Calculated properties

Within BEEF-vdW, rhombohedral ordered Sn0.5Ge0.5Se0.5Te0.5 (space group R3m, no. 160) is found to have an elastic Debye temperature of 184.3 K.
Within HSE, purple gold (AuAl2) (-1.2% (001) biaxial strain) is found to have a lowest optical phonon at the zone centre (negative if imaginary) of 229.5 cm⁻¹.